{"formula": "perovskite LaAlO3", "case": "(110) film at +2% biaxial strain, space group C2/c, pseudocubic axes a ≤ b, single domain at 0 K and fixed strain", "xc": "DFT (LDA)", "remark": "not checked against measurements", "lowest principal static permittivity": 24.4, "middle principal static permittivity": 27.6, "highest principal static permittivity": 31.3}
{"formula": "Co(CO)3(NO) adsorbed at the fluorinated (0001) face of α-Al2O3, 15.3 bridging F per square nanometre", "case": "molecular adsorbate, areal density 0.73 nm⁻²", "xc": "ωB97M-V//r2SCAN+rVV10", "remark": "not checked against measurements", "adsorption energy (negative if bound) [eV]": -0.41}
{"formula": "surface step CH2CHCH2* + O* → CH2CHCH* + OH* on the (211) face of rhodium", "xc": "optB88-vdW//rev-vdW-DF2", "remark": "the same calculation in rev-vdW-DF2 missed its lab check", "activation barrier from the separately adsorbed reactants [eV]": 1.72}
{"formula": "MoP", "sg": "P-6m2", "case": "free-standing 1.75 nm thick (0001) film, 11 atomic layers, both faces P-terminated, 300 K, current along [11-20]", "xc": "PBEsol on rescaled r2SCAN geometries", "remark": "not checked against measurements", "ballistic conductance per width (Fermi level shifted by -0.2 eV) [G₀/nm]": 8.96, "ballistic conductance per width (Fermi level shifted by -0.1 eV) [G₀/nm]": 9.58, "ballistic conductance per width (Fermi level shifted by +0.1 eV) [G₀/nm]": 14.1, "ballistic conductance per width (Fermi level shifted by +0.2 eV) [G₀/nm]": 12.9}
{"formula": "gaseous AlH(OSiH3)", "case": "name: hydrido(siloxo)aluminium", "xc": "binary-encounter-Bethe (BEB) theory on Hartree-Fock orbitals with an ωB97M-V threshold", "remark": "not checked against measurements", "peak total electron-impact ionization cross section [Å²]": 8.87, "electron energy at the peak of the ionization cross section [eV]": 65}
{"formula": "gaseous TiCl3(NCMe)", "case": "name: (acetonitrile)trichlorotitanium", "xc": "ωB97M-V//ωB97X-D3(BJ)", "remark": "not checked against measurements", "adiabatic electron affinity [eV]": 1.56}
{"formula": "SH at an tellurium site in freestanding monolayer 2H-MoTe2", "xc": "r2SCAN+rVV10", "most stable charge with Fermi level in mid gap [e]": 1}
{"formula": "clean Ru(0001) surface", "case": "reaction C4H7O2* → C4H7O* + O* at a full inhibitor layer of butanoic acid (bound by nPrCOOH → C4H7O2* + ½ H2; 6.3 per nm²), 1.57 nm² of surface per supercell", "xc": "optB88-vdW//r2SCAN+rVV10", "remark": "r2SCAN+rVV10 missed its lab check on layers' densities and losses", "activation barrier [eV]": 1.43}
{"formula": "H-terminated Si(100)-(2×1) (one H per dimer atom)", "case": "band of the antisymmetric N-C stretch of CH3 bonded to N (mixed with the rock of CH3 bonded to N; 2 modes per cell) at the reacting site after the step Si-H* + HfCp(NMe2)3 → Si-Hf(C5H5)(NMe2)2* + HNMe2, computational cell 1.2 nm² in area", "xc": "r2SCAN+rVV10", "remark": "the product may have lower forms", "harmonic wavenumber (intensity-weighted mean) [cm-1]": 1172}
{"formula": "C1 Ge3 Lu5", "sg": "P63/mcm, no. 193", "case": "cell and coordinates from the r²SCAN meta-GGA", "xc": "HSE06 + Boltzmann transport with a constant relaxation time", "remark": "the same calculation in r2SCAN missed its lab check on Hall coefficients for a constant mean free path; so anisotropic that a polycrystal's value can lie far from the mean", "ordinary weak-field Hall coefficient at 295 K (negative if electron-like) (field along a) [×10⁻¹⁰ m³/C]": 10.9, "ordinary weak-field Hall coefficient at 295 K (negative if electron-like) (field along c) [×10⁻¹⁰ m³/C]": -24.5, "ordinary weak-field Hall coefficient at 295 K (negative if electron-like) (averaged over directions) [×10⁻¹⁰ m³/C]": -0.893}
{"formula": "gas-phase insertion pathway from SiCl4 + SiCl2 to Si2Cl6", "xc": "CCSD(T)//ωB97X-D3(BJ)", "remark": "the same calculation in ωB97M-V missed its lab check on activation energies", "activation enthalpy at 298 K (from separated reactants, singlet path) [kJ/mol]": 60.9}
{"formula": "bare W(110)", "case": "reaction Ru(tmm)(CO)3 → C7H5O3Ru* + H* (by C-H scission; Ru(tmm)(CO)3 = tricarbonyl(trimethylenemethane)ruthenium) at a full inhibitor layer of butylphosphonic acid (bound by BuPO3H2 → PC4H10O3* + ½ H2; 5.4 per nm²), 1.48 nm² cell", "xc": "rev-vdW-DF2//r2SCAN+rVV10", "remark": "not checked against measurements; from a constrained structure, not a true saddle; the inhibitors move aside, over an unknown barrier", "transition-state energy (relative to the separated reactants) [eV]": 4.92, "activation barrier (from the adsorbed state) [eV]": 5.29, "shift of the transition-state energy by the inhibitor (inhibited less uninhibited surface, each at its best site) [eV]": 9.92}
{"formula": "the gas-phase dissociative ionization e⁻ + HfH(iPr)3 → HfH(iPr)2⁺ (rearranged) + iPr + 2 e⁻", "xc": "PBE0-D3(BJ)//ωB97X-D3(BJ)", "remark": "not checked against measurements", "thermochemical threshold energy at 0 K [eV]": 8.35}
{"formula": "amorphous In-Ga-Zn-O (In:Ga:Zn = 4:1:1)", "case": "O atom (bonded to 3 In and 1 Zn; 3.67 Å from the defect) at an O vacancy (charge +2; the missing O was bonded to 2 In, 1 Ga and 1 Zn; nearest metals Ga at 2.3 Å, In at 2.3 Å, In at 2.5 Å, Zn at 2.7 Å and In at 3.6 Å)", "xc": "LAK on r2SCAN geometries", "remark": "such values missed their lab check; a learned potential made the glass; includes a lasting rearrangement of the glass", "quadrupole coupling C_Q of ¹⁷O [MHz]": -1.39}
{"formula": "pristine (100) surface of TiN", "case": "tetrakis(dimethylamido)zirconium adsorbed on a full inhibitor layer of acetylacetone (enol) (bound by Hacac → C5H7O2* + ½ H2; 3.4 per nm²), 1.78 nm² of surface per supercell", "xc": "transition-state theory on optB88-vdW//r2SCAN+rVV10", "remark": "not checked against measurements; its electronic state is in doubt; with estimated vibrations", "log10 of the rate constant of molecular desorption in s⁻¹ (150 °C)": 9.5, "log10 of the rate constant of molecular desorption in s⁻¹ (250 °C)": 11.4, "log10 of the rate constant of molecular desorption in s⁻¹ (350 °C)": 12.6}
{"formula": "[MoOF4(OH)]⁻(aq)", "case": "octahedral, spin multiplicity 1", "xc": "B3LYP-D4/C-PCM with no outer waters", "shortest bond length from Mo to F [Å]": 1.907, "longest bond length from Mo to F [Å]": 2.019, "bond length from Mo to oxo [Å]": 1.685, "bond length from Mo to hydroxide [Å]": 1.879}
{"formula": "P substituting for Si at the (101) twin boundary in MnP-type NiSi", "case": "one solute atom per 1.01 nm²", "xc": "DFT-r2SCAN", "remark": "not checked against measurements", "segregation energy from a substitutional site in bulk NiSi (negative if bound) (most stable site) [eV]": -0.20}
{"formula": "amorphous In-Ga-Zn-O (In:Ga:Zn = 2:1:1)", "case": "Ga atom (bonded to 5 O; 2.62 Å from the defect) at an O vacancy holding two H (charge +2; as one H on metal and a hydroxyl; the missing O was bonded to 2 Ga and 1 Zn; nearest metals Ga at 1.8 Å, Ga at 1.9 Å, Zn at 2.1 Å, Ga at 2.5 Å and Ga at 3.7 Å)", "xc": "HSE06 on r2SCAN geometries", "remark": "such values missed their lab check; a learned potential made the glass", "quadrupole coupling C_Q of ⁷¹Ga [MHz]": 6.7}
{"formula": "an isolated pair of neutral He and Se atoms", "case": "lowest electronic state found, relative to the separate atoms", "xc": "scalar-relativistic r2SCAN", "remark": "not checked against measurements", "interaction energy (0.07 Å apart) [eV]": 8232.9, "interaction energy (0.1 Å apart) [eV]": 4823.3, "interaction energy (0.125 Å apart) [eV]": 3360.8, "interaction energy (0.15 Å apart) [eV]": 2443.2, "interaction energy (0.2 Å apart) [eV]": 1395.0, "interaction energy (0.25 Å apart) [eV]": 861.4}
{"formula": "CH2C(CH)N adsorbed on the Al-terminated θ-CuAl2(001) surface", "xc": "rev-vdW-DF2", "remark": "the surface itself rearranges", "shortest bond from adsorbate C to surface Al [Å]": 2.04, "shortest bond from adsorbate N to surface Al [Å]": 1.89, "C-H bond length within the adsorbate [Å]": 1.10, "longest C-C bond length within the adsorbate [Å]": 1.47, "C-N bond length within the adsorbate [Å]": 1.34}
{"formula": "(benzene)(1,3-cyclohexadiene)ruthenium adsorbed on bare RuO2(110)", "case": "molecular adsorbate, areal density 0.85 nm⁻²", "xc": "r2SCAN+rVV10", "remark": "partly dissociated, with a bond stretched by over 18%; the slab's magnetism is unchecked; the slab's magnetism is probably much exaggerated; at best metastable, as a reacted form is lower in r2SCAN+rVV10", "deformation energy of the surface [eV]": 0.37, "deformation energy of the adsorbate [eV]": 2.44, "interaction energy of the deformed adsorbate and surface [eV]": -4.60, "nonlocal dispersion term of the adsorption energy [eV]": -0.93}
{"formula": "amorphous SiO2 with 4.1 Si-CH3 per nm²", "case": "S atom (in a molecule with no bond to the surface; bonded to 3 O and C) of intact adsorbed MeSO3H, coverage 0.69 per nm²", "xc": "HSE06 ΔSCF on r2SCAN+rVV10 geometries", "remark": "its lab check passed, but had no case like this; one small patch, and a learned potential made the glass", "core-level S 2p3/2 binding energy (from the vacuum level of the adsorbate-free surface, calibrated to one measured line) [eV]": 173.45}
{"formula": "TaFCl2⁻ formation by electron attachment to gas-phase TaFCl3 with loss of a neutral chlorine atom", "xc": "ωB97M-V//ωB97X-D3(BJ)", "remark": "not checked against measurements", "thermochemical threshold energy at 0 K [eV]": 3.06}
{"formula": "gaseous Ir(CO)(PF3)", "case": "name: carbonyl(trifluorophosphine)iridium", "xc": "CCSD(T)//ωB97X-D3(BJ)", "remark": "not checked against measurements; includes a large, rough spin-orbit shift", "adiabatic ionization energy [eV]": 8.05, "vertical electron affinity [eV]": 1.50}
{"formula": "the reaction COOH* → CO* + OH* on Si-terminated CoSi2(111)", "xc": "harmonic transition-state theory on optB88-vdW//rev-vdW-DF2", "remark": "the same calculation in rev-vdW-DF2 missed its lab check on barriers", "log10 of the forward rate constant in s⁻¹ (200 °C)": 6.2, "log10 of the forward rate constant in s⁻¹ (300 °C)": 7.5, "log10 of the forward rate constant in s⁻¹ (400 °C)": 8.4, "log10 of the backward rate constant in s⁻¹ (300 °C, per site at unit coverages)": -2.2}
{"formula": "isolated neutral Ta–Bi atom pair", "case": "pair energy minus the sum of the isolated-atom energies, lowest state found", "xc": "scalar-relativistic MP2", "remark": "not checked against measurements; lacks spin-orbit coupling, which matters here", "interaction energy (1.2 Å apart) [eV]": 149.3, "interaction energy (1.3 Å apart) [eV]": 98.90, "interaction energy (1.4 Å apart) [eV]": 65.37, "interaction energy (1.5 Å apart) [eV]": 43.14, "interaction energy (1.6 Å apart) [eV]": 28.23, "interaction energy (1.8 Å apart) [eV]": 10.81}
{"formula": "Mg1 O1", "sg": "Fm-3m, no. 225", "case": "C_i, neutral defect with 2 unpaired electrons", "xc": "DFT-r2SCAN", "distance from C to O (the nearest O) [Å]": 1.30, "stretching force constant between C and O (the nearest O) [eV/Å²]": 53.0, "distance from C to Mg (the 3 nearest Mg) [Å]": 2.05, "stretching force constant between C and Mg (the 3 nearest Mg) [eV/Å²]": 8.4}
{"formula": "EtCp–SiH3 bond cleavage in adsorbed cyclo[C(CH2CH3)(SiH3)CHCHCHCH] on Si-terminated NiSi2(111) (both fragments adsorbed)", "xc": "rev-vdW-DF2", "remark": "not checked against measurements", "reaction energy (each species adsorbed separately) [eV]": -0.85}
{"formula": "β-Si3N4", "sg": "P63/m", "case": "B on Si's site next to Si on N's site, charge +2, C1 symmetry, local vibrational mode: the 2nd highest of 2, in a phonon gap", "xc": "DFT-r2SCAN", "remark": "its lab check passed, but had no case like this; may lie within the host's longitudinal optical band", "harmonic wavenumber [cm-1]": 772, "harmonic wavenumber (¹⁰B in place of ¹¹B at the defect's B) [cm-1]": 776}
{"formula": "SiH2 adsorbate on Mo(111)", "xc": "RPBE//rev-vdW-DF2", "remark": "the same calculation in rev-vdW-DF2 missed its lab check", "formation energy (against SiH4(g) and H2(g)) [eV]": -1.82}
{"formula": "clean Cu(111) surface", "case": "reaction [C5H4N]* + Ru(EtCp)2 → EtCp* + [C5H4N]Ru(EtCp)* (Ru(EtCp)2 = bis(ethylcyclopentadienyl)ruthenium) at a full inhibitor layer of pyridine (bound by pyridine → C5H4N* + ½ H2; 4.7 per nm²), less one molecule per cell,, 1.48 nm² of surface per supercell", "xc": "optB88-vdW//r2SCAN+rVV10", "remark": "not checked against measurements; from a constrained structure, not a true saddle", "transition-state energy (relative to the separated reactants) [eV]": 3.78, "activation barrier (from the adsorbed state) [eV]": 4.90}
{"formula": "reaction Ti(N(CH3)2)2Cl2* + Si* → Ti(N(CH3)2)2Cl* + SiCl* on Si-terminated C54-TiSi2(111)", "xc": "optB88-vdW//rev-vdW-DF2", "remark": "the same calculation in rev-vdW-DF2 missed its lab check; the surface itself rearranges; the barrier may be too low, as DFT didn't follow the whole path", "activation barrier from the separately adsorbed reactants [eV]": 0.82}